Relaxed structures from a DFT study of Sn on Sb's site in BiSbTe3 (P2/m)

They can include metastable forms and reference structures, such as a clean host or a free molecule. Learned potentials proposed many of the starting structures, and made any amorphous part.

A periodic cell (Bi10Sb9SnTe30, charge -1), relaxed in r2SCAN+rVV10:
50
Lattice="-7.5259 8.6777 0.0044 5.0161 4.3389 10.3884 2.5098 8.6777 -10.3928" pbc="T T T"
Sb 1.266 10.864 -8.376
Bi -2.513 13.033 -8.356
Te 0.097 8.658 -6.693
Te 0.087 12.985 -6.692
Te 3.731 10.849 -6.623
Te -3.775 15.171 -6.63
Te -1.211 6.512 -3.763
Te -1.282 10.832 -3.806
Te -1.203 15.166 -3.768
Te 2.448 8.615 -3.747
Te -5.107 13.024 -3.683
Te 2.446 13.1 -3.737
Bi -2.488 12.972 -2.054
Bi 4.995 13.002 -2.054
Bi -2.516 17.323 -2.057
Sb 1.27 6.51 -2.024
Bi -2.484 8.681 -2.042
Sb -6.295 10.833 -1.984
Sn 1.243 10.832 -2.041
Sb 1.259 15.162 -2.019
Te 0 0.004 -0.003
Te 0 4.334 0.008
Te -3.763 6.502 0.008
Te 3.761 6.505 -0.008
Te -0.012 8.656 0.032
Te -3.757 10.85 0.006
Te 3.797 10.847 0.008
Te -0.009 13.042 0.033
Te 3.777 15.176 -0.014
Te -0.006 17.357 0.01
Bi 2.51 4.358 2.035
Sb -1.224 6.536 1.974
Bi -5.033 8.678 2.034
Bi 2.523 8.688 2.024
Sb 6.267 10.84 1.976
Sb -1.224 10.854 1.981
Bi 2.51 13.027 2.027
Sb -1.217 15.185 1.972
Te -2.405 8.666 3.68
Te 5.114 8.688 3.694
Te -2.407 13 3.682
Te 1.233 6.528 3.754
Te 1.224 10.851 3.753
Te 1.203 15.179 3.751
Te 3.807 6.515 6.628
Te -3.735 10.833 6.626
Te -0.089 8.702 6.714
Te -0.103 13.023 6.719
Bi 2.528 8.67 8.36
Sb -1.283 10.84 8.411

A periodic cell (Bi10Sb9SnTe30, charge +1), relaxed in r2SCAN+rVV10:
50
Lattice="-7.5259 8.6777 0.0044 5.0161 4.3389 10.3884 2.5098 8.6777 -10.3928" pbc="T T T"
Sb 1.267 10.889 -8.409
Bi -2.543 13.02 -8.361
Te 0.093 8.666 -6.715
Te 0.083 13.016 -6.723
Te 3.709 10.844 -6.628
Te -3.812 15.183 -6.623
Te -1.2 6.527 -3.784
Te -1.187 10.86 -3.76
Te -1.207 15.18 -3.783
Te 2.427 8.684 -3.727
Te -5.089 13.028 -3.7
Te 2.412 13.007 -3.708
Bi 5.041 13.005 -2.069
Bi -2.499 17.335 -2.051
Sb 1.264 6.514 -2.042
Bi -2.496 8.676 -2.04
Sb -6.283 10.845 -1.993
Sn 1.249 10.829 -2.014
Bi -2.483 13.002 -2.026
Sb 1.253 15.165 -2.037
Te 0.004 4.351 -0.013
Te -3.754 6.511 0.004
Te 0.015 8.694 0.012
Te -3.767 10.846 -0.001
Te 3.755 10.828 0.007
Te 0.004 12.996 0.024
Te -3.758 15.186 0.012
Te 3.763 15.182 -0.018
Te -0.005 17.338 -0.026
Bi 2.498 4.352 2.046
Sb -1.235 6.548 1.979
Bi -5.023 8.688 2.046
Sb -1.229 10.857 1.987
Sb 6.273 10.878 1.963
Bi 2.488 13.033 2.041
Sb -1.235 15.195 1.999
Bi 2.507 8.681 2.083
Te -2.419 8.651 3.705
Te 5.116 8.671 3.698
Te -2.419 13.013 3.698
Te 1.19 6.475 3.798
Te 1.203 10.847 3.784
Te 1.221 15.186 3.787
Te 3.812 6.514 6.592
Te -3.708 10.839 6.609
Te -0.086 8.672 6.677
Te -0.089 13.04 6.694
Bi 2.531 8.668 8.34
Sb -1.273 10.828 8.39
Te -2.506 13.001 10.379

A periodic cell (Bi10Sb9SnTe30, atomic moments summing to 0.6 μB), relaxed in r2SCAN+rVV10:
50
Lattice="-7.5259 8.6777 0.0044 5.0161 4.3389 10.3884 2.5098 8.6777 -10.3928" pbc="T T T"
Sb 1.266 10.875 -8.372
Bi -2.525 13.028 -8.349
Te 0.094 8.659 -6.694
Te 0.081 13.004 -6.697
Te 3.725 10.847 -6.616
Te -3.789 15.177 -6.619
Te -1.21 6.522 -3.779
Te 2.442 8.638 -3.75
Te -1.252 10.843 -3.798
Te -1.207 15.172 -3.779
Te -5.096 13.023 -3.7
Te 2.435 13.066 -3.733
Sn 1.246 10.825 -2.055
Bi 5.018 13.004 -2.063
Bi -2.508 17.327 -2.062
Sb 1.271 6.505 -2.038
Bi -2.489 8.676 -2.05
Sb -6.292 10.837 -1.989
Bi -2.488 12.981 -2.049
Sb 1.257 15.163 -2.033
Te 0.001 4.342 0.001
Te -3.761 6.509 0.009
Te -0.002 8.67 0.021
Te -3.759 10.847 0.004
Te 3.783 10.837 0.006
Te -0.004 13.029 0.034
Te -3.765 15.179 -0.001
Te 3.773 15.182 -0.014
Te -0.007 17.349 0.001
Bi 2.508 4.352 2.045
Sb -1.226 6.544 1.982
Bi -5.029 8.681 2.048
Sb 6.267 10.848 1.981
Sb -1.224 10.851 1.995
Bi 2.502 13.026 2.037
Sb -1.221 15.182 1.984
Bi 2.519 8.684 2.052
Te -2.41 8.66 3.698
Te 5.113 8.681 3.702
Te -2.411 12.999 3.692
Te 1.221 6.503 3.776
Te 1.223 10.846 3.773
Te 1.211 15.179 3.769
Te 3.803 6.518 6.612
Te -3.727 10.838 6.617
Te -0.083 8.691 6.693
Te -0.1 13.032 6.707
Bi 2.528 8.673 8.349
Sb -1.277 10.835 8.394
Te -2.506 13.014 10.385

A periodic cell (Bi20Sb19SnTe60, charge +1), relaxed in r2SCAN+rVV10:
100
Lattice="10.0357 4.3389 -10.3972 -2.5098 13.0166 10.3928 12.5419 4.3389 10.384" pbc="T T T"
Te 7.599 4.321 -6.728
Te 11.228 6.504 -6.664
Te 13.873 6.515 -3.774
Te 9.94 4.396 -3.653
Te 6.388 6.52 -3.694
Te 9.941 8.615 -3.636
Bi 12.578 8.671 -2.051
Bi 5.014 4.34 -2.031
Sb 16.303 6.508 -2.025
Sb 8.772 10.855 -2.014
Sn 8.763 6.503 -1.918
Te 3.774 2.164 -0.007
Te 7.539 4.363 -0.015
Te 3.776 6.515 -0.004
Te 11.254 6.5 -0.026
Te 7.555 8.647 -0.017
Te 15.041 8.675 -0.017
Te 11.301 10.853 -0.003
Te 7.545 12.996 -0.013
Bi 2.505 4.343 2.022
Bi 10.035 4.333 2.03
Sb 6.302 6.516 1.981
Sb 13.827 6.502 1.993
Bi 2.501 8.674 2.032
Bi 10.027 8.673 2.022
Bi 17.56 8.677 2
Sb 13.82 10.847 1.983
Sb 6.27 10.869 2.011
Sb 21.346 10.853 1.962
Bi 10.037 13.016 2.022
Bi 17.559 13.016 2.007
Sb 6.28 15.183 1.973
Sb 13.826 15.194 1.97
Bi 10.019 17.353 2.012
Te 5.102 4.338 3.671
Te 8.725 6.507 3.749
Te 16.248 6.496 3.731
Te 5.094 8.662 3.679
Te 12.62 8.665 3.668
Te 8.718 10.848 3.74
Te 16.273 10.832 3.736
Te 5.075 13.007 3.684
Te 12.631 13.014 3.672
Te 20.142 13.002 3.657
Te 8.687 15.192 3.739
Te 16.249 15.181 3.73
Te 12.61 17.341 3.669
Te 1.187 6.487 3.753
Te 3.828 6.511 6.635
Te 11.362 6.518 6.633
Te 3.832 10.845 6.63
Te 11.364 10.859 6.634
Te 3.824 15.196 6.637
Te 11.362 15.185 6.623
Te 18.883 15.201 6.623
Te 7.461 4.353 6.692
Te -0.064 8.676 6.698
Te 7.46 8.698 6.702
Te 14.984 8.693 6.701
Te 7.465 13.035 6.696
Te 14.994 13.026 6.691
Te 14.988 17.364 6.685
Bi 10.046 4.341 8.348
Bi 2.513 13.008 8.344
Bi 10.063 17.341 8.339
Bi 17.568 17.359 8.336
Sb 6.262 6.51 8.392
Sb 13.787 6.507 8.387
Bi 2.523 8.677 8.363
Bi 10.049 8.684 8.35
Sb -1.267 10.847 8.395
Sb 6.258 10.85 8.393
Sb 13.784 10.851 8.4
Bi 10.049 13.014 8.362
Bi 17.561 13.028 8.351
Sb 6.261 15.187 8.376
Sb 13.788 15.181 8.384
Te 8.781 6.509 10.375
Te 5.022 8.676 10.378
Te 12.552 8.679 10.378
Te 1.261 10.849 10.38
Te 8.781 10.85 10.379
Te 5.021 13.034 10.376
Te 12.549 13.02 10.379
Te 8.786 15.191 10.38
Te 16.315 15.178 10.391
Te 12.53 17.361 10.374
Te 16.302 19.515 10.37
Sb 11.306 10.847 12.377
Bi 7.524 13.019 12.412
Sb 3.77 15.172 12.391
Sb 11.305 15.181 12.371
Bi 15.034 17.344 12.398
Te 10.104 13.004 14.065
Te 6.212 15.181 14.137
Te 13.734 15.175 14.136
Te 10.105 17.341 14.068
Te 8.847 15.19 17.024
Te 12.467 17.361 17.078
Te 10.035 17.348 20.765

A periodic cell (Bi20Sb19SnTe60, atomic moments summing to 0.6 μB), relaxed in r2SCAN+rVV10:
100
Lattice="10.0357 4.3389 -10.3972 -2.5098 13.0166 10.3928 12.5419 4.3389 10.384" pbc="T T T"
Te 7.594 4.327 -6.73
Te 11.219 6.503 -6.665
Te 6.333 6.517 -3.756
Te 13.871 6.51 -3.776
Te 9.971 4.337 -3.707
Te 9.969 8.684 -3.697
Bi 12.554 8.674 -2.058
Bi 5.031 4.347 -2.048
Sn 8.766 6.501 -2.006
Sb 16.293 6.501 -2.014
Sb 8.779 10.84 -2.021
Te 3.769 2.169 -0.011
Te 7.53 4.344 -0.004
Te 3.772 6.511 -0.011
Te 11.286 6.503 -0.013
Te 7.536 8.669 -0.008
Te 15.046 8.676 -0.025
Te 11.293 10.846 -0.024
Te 7.533 13.008 -0.018
Bi 2.504 4.343 2.017
Bi 10.03 4.339 2.009
Sb 6.295 6.514 1.966
Sb 13.804 6.508 1.961
Bi 2.505 8.677 2.018
Bi 10.026 8.676 2.004
Bi 17.547 8.67 2.002
Sb 6.285 10.848 1.969
Sb 13.81 10.85 1.968
Sb 21.337 10.847 1.961
Bi 10.028 13.017 2.008
Bi 17.553 13.016 2.001
Sb 6.281 15.178 1.969
Sb 13.814 15.199 1.965
Bi 10.028 17.357 2.008
Te 5.092 4.332 3.664
Te 1.182 6.5 3.738
Te 8.713 6.505 3.728
Te 16.242 6.5 3.727
Te 5.093 8.67 3.667
Te 12.614 8.666 3.657
Te 8.71 10.843 3.724
Te 16.24 10.838 3.722
Te 5.078 13.014 3.672
Te 12.616 13.01 3.662
Te 20.137 13.007 3.656
Te 8.7 15.179 3.726
Te 16.238 15.18 3.722
Te 12.605 17.34 3.664
Te 3.836 6.51 6.628
Te 11.369 6.513 6.628
Te 3.838 10.851 6.629
Te 11.37 10.853 6.631
Te 3.839 15.2 6.626
Te 11.367 15.185 6.625
Te 18.889 15.189 6.619
Te 7.461 4.345 6.692
Te -0.065 8.683 6.693
Te 7.46 8.692 6.694
Te 14.989 8.685 6.691
Te 7.463 13.029 6.688
Te 14.991 13.023 6.689
Te 14.987 17.36 6.685
Bi 10.048 4.336 8.345
Bi 10.049 8.675 8.347
Bi 2.523 13.02 8.346
Bi 10.05 13.015 8.349
Bi 17.571 13.007 8.336
Bi 10.045 17.344 8.332
Bi 17.573 17.35 8.337
Sb 6.259 6.504 8.389
Sb 13.792 6.504 8.387
Bi 2.522 8.675 8.353
Sb -1.266 10.841 8.395
Sb 13.791 10.843 8.39
Sb 6.261 10.851 8.39
Sb 6.271 15.193 8.368
Sb 13.789 15.18 8.386
Te 8.782 6.506 10.371
Te 5.019 8.676 10.372
Te 12.548 8.678 10.373
Te 8.782 10.847 10.373
Te 1.26 10.851 10.374
Te 5.02 13.023 10.377
Te 12.545 13.017 10.373
Te 8.784 15.187 10.374
Te 16.314 15.184 10.373
Te 12.536 17.358 10.371
Te 16.304 19.52 10.363
Sb 11.303 10.852 12.362
Bi 7.518 13.023 12.404
Sb 3.78 15.195 12.36
Sb 11.301 15.192 12.362
Bi 15.042 17.355 12.399
Te 10.103 13.008 14.059
Te 6.2 15.184 14.123
Te 13.726 15.18 14.123
Te 10.1 17.35 14.056
Te 8.855 15.19 17.02
Te 12.476 17.362 17.08
Te 10.033 17.353 20.763

A periodic cell (Bi20Sb19SnTe60, charge -1), relaxed in r2SCAN+rVV10:
100
Lattice="10.0357 4.3389 -10.3972 -2.5098 13.0166 10.3928 12.5419 4.3389 10.384" pbc="T T T"
Te 7.594 4.348 -6.702
Te 11.22 6.507 -6.636
Te 6.279 6.506 -3.809
Te 13.854 6.499 -3.776
Te 9.991 4.279 -3.732
Te 9.99 8.726 -3.738
Bi 5.043 4.363 -2.064
Bi 12.527 8.68 -2.061
Sn 8.764 6.509 -2.026
Sb 16.282 6.504 -2.002
Sb 8.787 10.828 -2.032
Te 3.761 2.171 0.003
Te 7.513 4.321 0.027
Te 3.766 6.507 -0.005
Te 11.316 6.505 0.018
Te 7.515 8.693 0.019
Te 15.052 8.674 -0.015
Te 11.284 10.84 -0.028
Te 7.521 13.021 -0.006
Bi 2.501 4.337 2.033
Bi 10.021 4.342 2.017
Sb 6.29 6.511 1.98
Sb 13.791 6.507 1.956
Bi 2.505 8.68 2.023
Bi 10.023 8.675 2.014
Bi 17.535 8.662 2.027
Sb 6.292 10.826 1.959
Sb 13.808 10.848 1.985
Sb 21.329 10.834 1.986
Bi 10.019 13.013 2.02
Bi 17.545 13.012 2.02
Sb 6.28 15.165 1.997
Sb 13.803 15.204 1.988
Bi 10.034 17.355 2.028
Te 5.084 4.34 3.687
Te 1.195 6.526 3.748
Te 8.715 6.514 3.748
Te 5.085 8.685 3.685
Te 12.613 8.677 3.673
Te 8.708 10.845 3.74
Te 16.221 10.85 3.739
Te 5.084 13.027 3.688
Te 12.606 13.01 3.676
Te 20.135 13.017 3.68
Te 8.719 15.171 3.742
Te 16.235 15.188 3.745
Te 12.603 17.342 3.689
Te 16.249 6.512 3.754
Te 3.834 6.505 6.631
Te 11.358 6.502 6.629
Te 11.353 10.838 6.628
Te 3.832 10.853 6.633
Te 3.835 15.193 6.621
Te 11.36 15.174 6.63
Te 18.88 15.177 6.61
Te 7.455 4.33 6.697
Te -0.067 8.685 6.698
Te 7.456 8.675 6.698
Te 14.983 8.669 6.693
Te 7.458 13.004 6.695
Te 14.978 13.016 6.695
Te 14.981 17.349 6.692
Bi 17.582 12.995 8.323
Bi 10.025 17.351 8.333
Bi 10.047 4.335 8.356
Sb 6.255 6.504 8.395
Sb 13.788 6.503 8.395
Bi 2.523 8.679 8.358
Bi 10.045 8.672 8.359
Sb -1.27 10.843 8.399
Sb 6.261 10.849 8.396
Sb 13.785 10.84 8.386
Bi 2.527 13.029 8.361
Bi 10.05 13.016 8.355
Sb 6.278 15.205 8.357
Sb 13.787 15.185 8.39
Bi 17.573 17.345 8.351
Te 12.539 4.34 10.382
Te 8.781 6.506 10.384
Te 5.016 8.675 10.382
Te 12.544 8.678 10.384
Te 1.254 10.849 10.384
Te 8.779 10.845 10.387
Te 5.013 13.011 10.398
Te 12.542 13.015 10.382
Te 8.78 15.185 10.387
Te 16.307 15.191 10.376
Te 12.542 17.353 10.384
Te 16.302 19.526 10.376
Sb 11.304 10.849 12.38
Bi 7.508 13.02 12.418
Sb 3.783 15.209 12.357
Sb 11.301 15.195 12.377
Bi 15.043 17.36 12.416
Te 10.103 13.021 14.074
Te 6.2 15.189 14.142
Te 13.732 15.192 14.139
Te 10.105 17.361 14.071
Te 8.845 15.179 17.019
Te 12.478 17.355 17.087

A periodic cell (Bi10Sb9SnTe30, charge +1), relaxed in HSE06:
50
Lattice="-7.5259 8.6777 0.0044 5.0161 4.3389 10.3884 2.5098 8.6777 -10.3928" pbc="T T T"
Sb 1.273 10.893 -8.424
Bi -2.54 13.025 -8.376
Te 0.094 13.031 -6.758
Te 0.102 8.672 -6.748
Te 3.71 10.847 -6.673
Te -3.828 15.2 -6.659
Te -1.197 6.518 -3.745
Te 2.414 8.706 -3.685
Te -1.166 10.861 -3.704
Te -5.092 13.028 -3.683
Te 2.391 12.976 -3.661
Te -1.214 15.177 -3.748
Bi 5.053 13.005 -2.058
Sb 1.262 6.503 -2.042
Bi -2.513 8.668 -2.034
Sb -6.277 10.844 -1.995
Sn 1.246 10.821 -1.977
Bi -2.495 13.006 -2.011
Sb 1.25 15.17 -2.04
Bi -2.492 17.33 -2.037
Te 0.002 4.354 -0.02
Te -3.745 6.515 -0.002
Te 0.025 8.718 -0.008
Te -3.77 10.847 -0.005
Te 3.732 10.822 -0.007
Te 0.012 12.97 0.008
Te -3.75 15.184 0.016
Te 3.76 15.188 -0.017
Te 0.002 17.336 -0.028
Bi 2.497 4.353 2.032
Sb -1.242 6.548 1.986
Bi -5.016 8.693 2.031
Sb -1.231 10.864 1.994
Sb 6.281 10.886 1.967
Bi 2.493 13.04 2.037
Sb -1.244 15.199 2.007
Bi 2.506 8.684 2.084
Te -2.423 8.644 3.68
Te 5.126 8.663 3.667
Te -2.417 13.017 3.671
Te 1.229 15.195 3.75
Te 1.177 6.47 3.765
Te 1.203 10.858 3.752
Te 3.806 6.503 6.628
Te -0.088 8.658 6.695
Te -3.694 10.834 6.652
Te -0.092 13.043 6.714
Bi 2.526 8.661 8.35
Sb -1.265 10.821 8.388
Te -2.509 12.996 10.371

A periodic cell (Bi10Sb9SnTe30, net moment 1 μB), relaxed in HSE06:
50
Lattice="-7.5259 8.6777 0.0044 5.0161 4.3389 10.3884 2.5098 8.6777 -10.3928" pbc="T T T"
Sb 1.266 10.884 -8.389
Bi -2.527 13.032 -8.364
Te 0.099 8.668 -6.73
Te 3.708 10.851 -6.657
Te 0.087 13.011 -6.732
Te -3.812 15.183 -6.659
Te -1.232 10.839 -3.756
Te -1.191 6.518 -3.74
Te 2.44 8.63 -3.715
Te -5.1 13.016 -3.663
Te 2.432 13.058 -3.7
Te -1.188 15.169 -3.739
Sb 1.271 6.498 -2.023
Bi -2.486 8.672 -2.034
Sb -6.29 10.829 -1.973
Sn 1.248 10.818 -2.039
Bi -2.486 12.978 -2.033
Bi 5.02 13.001 -2.047
Sb 1.258 15.153 -2.02
Bi -2.505 17.324 -2.044
Te 0 4.343 0.001
Te -3.761 6.51 0.009
Te -0.002 8.67 0.021
Te -3.759 10.846 0.004
Te 3.782 10.839 0.007
Te -0.005 13.029 0.033
Te -3.766 15.179 -0.001
Te 3.773 15.182 -0.014
Te -0.006 17.347 0.001
Bi 2.505 4.355 2.027
Sb -1.227 6.554 1.968
Bi -5.031 8.684 2.031
Bi 2.516 8.687 2.036
Sb -1.227 10.859 1.979
Sb 6.265 10.856 1.964
Bi 2.499 13.03 2.021
Sb -1.222 15.189 1.968
Te 1.202 6.506 3.737
Te -2.407 8.668 3.665
Te 5.118 8.688 3.665
Te 1.203 10.851 3.732
Te -2.408 13.007 3.657
Te 1.192 15.183 3.729
Te 3.826 6.512 6.653
Te -0.088 8.684 6.727
Te -3.71 10.834 6.658
Te -0.105 13.023 6.743
Bi 2.53 8.669 8.364
Sb -1.277 10.827 8.41
Te -2.506 13.014 10.385

A periodic cell (Bi10Sb9SnTe30, charge -1), relaxed in HSE06:
50
Lattice="-7.5259 8.6777 0.0044 5.0161 4.3389 10.3884 2.5098 8.6777 -10.3928" pbc="T T T"
Sb 1.265 10.877 -8.384
Bi -2.518 13.041 -8.367
Te 0.094 8.667 -6.732
Te 3.717 10.856 -6.664
Te 0.083 12.985 -6.725
Te -3.782 15.176 -6.669
Te -1.291 10.831 -3.772
Te -1.203 6.512 -3.724
Te 2.469 8.585 -3.717
Te 2.46 13.111 -3.709
Te -1.19 15.162 -3.728
Te -5.105 13.018 -3.648
Sb 1.271 6.502 -2.021
Bi -2.476 8.682 -2.031
Sb -6.296 10.824 -1.973
Sn 1.244 10.825 -2.029
Bi -2.484 12.964 -2.042
Bi 5.001 13.001 -2.037
Sb 1.26 15.155 -2.019
Bi -2.51 17.319 -2.044
Te -0.001 4.332 0.011
Te -3.765 6.502 0.012
Te 3.755 6.505 -0.008
Te -0.019 8.649 0.04
Te -7.518 8.681 0.001
Te -3.757 10.847 0.005
Te 3.806 10.849 0.016
Te -0.014 13.049 0.038
Te 3.776 15.177 -0.012
Te -0.007 17.356 0.013
Bi 2.507 4.36 2.021
Sb -1.222 6.549 1.965
Bi -5.042 8.68 2.024
Bi 2.519 8.692 2.01
Sb 6.267 10.845 1.964
Sb -1.225 10.863 1.973
Bi 2.506 13.03 2.014
Sb -1.212 15.187 1.96
Te -2.41 8.672 3.644
Te -2.413 13.007 3.65
Te 1.224 6.533 3.709
Te 5.108 8.695 3.654
Te 1.21 10.856 3.712
Te 1.189 15.184 3.711
Te 3.824 6.508 6.669
Te -0.086 8.696 6.746
Te -3.722 10.83 6.666
Te -0.104 13.013 6.755
Bi 2.534 8.667 8.375
Sb -1.286 10.832 8.42

A periodic cell (Bi10Sb9SnTe30, charge +1), relaxed in DD-RSH-CAM:
50
Lattice="-7.5259 8.6777 0.0044 5.0161 4.3389 10.3884 2.5098 8.6777 -10.3928" pbc="T T T"
Sb 1.269 10.893 -8.406
Bi -2.541 13.026 -8.355
Te 0.099 8.666 -6.724
Te 0.08 13.02 -6.727
Te 3.714 10.845 -6.642
Te -3.814 15.191 -6.628
Te -1.204 6.525 -3.772
Te -1.218 15.176 -3.774
Te 2.427 8.68 -3.729
Te -1.195 10.86 -3.748
Te -5.087 13.028 -3.701
Te 2.413 13.011 -3.703
Bi 5.045 13.004 -2.075
Bi -2.497 17.33 -2.054
Sb 1.264 6.508 -2.049
Bi -2.504 8.673 -2.047
Sb -6.282 10.846 -2.002
Sn 1.249 10.825 -2.013
Bi -2.489 13.002 -2.03
Sb 1.248 15.168 -2.046
Te 0 4.352 -0.017
Te -3.748 6.511 0.001
Te 0.013 8.698 0.007
Te -3.767 10.848 -0.003
Te 3.755 10.827 0.003
Te 0.002 12.992 0.025
Te -3.754 15.182 0.014
Te 3.762 15.187 -0.018
Te 0 17.338 -0.023
Bi 2.498 4.353 2.048
Sb -1.238 6.546 1.99
Bi -5.019 8.688 2.048
Sb -1.229 10.859 1.999
Sb 6.278 10.879 1.973
Bi 2.491 13.037 2.049
Sb -1.237 15.199 2.01
Bi 2.508 8.683 2.091
Te -2.424 8.645 3.7
Te 5.12 8.669 3.694
Te -2.419 13.012 3.69
Te 1.189 6.472 3.789
Te 1.208 10.854 3.779
Te 1.226 15.192 3.78
Te 3.802 6.512 6.606
Te -3.703 10.835 6.621
Te -0.08 8.667 6.678
Te -0.089 13.045 6.699
Bi 2.527 8.666 8.334
Sb -1.267 10.822 8.381
Te -2.506 12.996 10.375

A periodic cell (Bi10Sb9SnTe30, net moment 1 μB), relaxed in DD-RSH-CAM:
50
Lattice="-7.5259 8.6777 0.0044 5.0161 4.3389 10.3884 2.5098 8.6777 -10.3928" pbc="T T T"
Sb 1.268 10.879 -8.378
Bi -2.525 13.03 -8.347
Te 0.105 8.664 -6.705
Te 0.093 13.007 -6.707
Te 3.714 10.848 -6.625
Te -3.807 15.181 -6.627
Te -1.197 6.521 -3.771
Te -1.237 10.842 -3.788
Te -1.193 15.172 -3.771
Te 2.434 8.634 -3.74
Te -5.106 13.02 -3.687
Te 2.426 13.061 -3.725
Bi -2.489 8.674 -2.051
Bi -2.488 12.98 -2.051
Bi 5.018 13.003 -2.065
Bi -2.507 17.326 -2.063
Sb 1.269 6.502 -2.033
Sb -6.291 10.833 -1.983
Sn 1.247 10.822 -2.049
Sb 1.256 15.156 -2.029
Te 0.001 4.342 0.001
Te -3.761 6.511 0.009
Te -0.002 8.67 0.021
Te -3.759 10.846 0.004
Te 3.782 10.839 0.006
Te -0.005 13.029 0.034
Te -3.766 15.179 -0.001
Te 3.773 15.181 -0.015
Te -0.007 17.348 0
Bi 2.508 4.353 2.045
Sb -1.226 6.55 1.978
Bi -5.029 8.683 2.05
Sb -1.225 10.855 1.989
Sb 6.266 10.852 1.975
Bi 2.501 13.028 2.039
Sb -1.22 15.185 1.979
Bi 2.518 8.686 2.054
Te -2.401 8.664 3.69
Te 5.123 8.684 3.69
Te -2.403 13.003 3.682
Te 1.207 6.503 3.769
Te 1.208 10.848 3.763
Te 1.198 15.18 3.761
Te 3.821 6.514 6.62
Te -3.716 10.837 6.626
Te -0.095 8.688 6.703
Te -0.11 13.027 6.718
Bi 2.528 8.671 8.346
Sb -1.279 10.831 8.4
Te -2.506 13.014 10.385

A periodic cell (Bi10Sb9SnTe30, charge -1), relaxed in DD-RSH-CAM:
50
Lattice="-7.5259 8.6777 0.0044 5.0161 4.3389 10.3884 2.5098 8.6777 -10.3928" pbc="T T T"
Sb 1.267 10.873 -8.38
Bi -2.516 13.038 -8.357
Te 0.097 8.664 -6.704
Te 0.085 12.985 -6.699
Te 3.722 10.855 -6.63
Te -3.779 15.174 -6.638
Te -1.208 6.512 -3.757
Te -1.285 10.831 -3.801
Te -1.196 15.163 -3.761
Te 2.46 8.596 -3.743
Te -5.107 13.02 -3.674
Te 2.453 13.107 -3.734
Bi -2.485 12.968 -2.051
Bi -2.511 17.32 -2.053
Sb 1.268 6.505 -2.023
Bi -2.479 8.68 -2.04
Sb -6.298 10.828 -1.977
Sn 1.242 10.828 -2.034
Bi 5 13.001 -2.048
Sb 1.256 15.158 -2.021
Te -0.001 4.333 0.01
Te -3.765 6.501 0.012
Te 3.757 6.504 -0.009
Te -7.519 8.682 0.001
Te -0.016 8.652 0.039
Te -3.757 10.848 0.005
Te 3.801 10.848 0.014
Te -0.013 13.045 0.037
Te 3.775 15.178 -0.013
Te -0.006 17.355 0.012
Bi 2.508 4.36 2.032
Sb -1.22 6.544 1.969
Bi -5.039 8.68 2.035
Bi 2.521 8.691 2.021
Sb 6.268 10.842 1.968
Sb -1.223 10.859 1.977
Bi 2.507 13.03 2.024
Sb -1.212 15.185 1.965
Te 1.229 6.534 3.742
Te -2.407 8.669 3.67
Te 5.113 8.692 3.683
Te 1.214 10.855 3.746
Te -2.409 13.005 3.676
Te 1.193 15.183 3.744
Te 3.818 6.51 6.636
Te -3.726 10.83 6.632
Te -0.089 8.699 6.719
Te -0.107 13.016 6.729
Bi 2.532 8.668 8.364
Sb -1.287 10.834 8.417
